Calculated properties

compound; symmetry; case; theory; E_surf [J m-2]
SrSi₂B₂O₈ (01-1); No. 2; -; r2SCAN+rVV10; 1.02
GdMgAu; P-62m; (0001) surface; r2SCAN; 1.07